First-principles data

Formula; Symmetry; Case; Method; Calculated band gap [eV]; measured
chalcopyrite AgGaSe2; I-42d; on the r2SCAN structure; HSE; 1.40; band gap 1.83 eV (direct)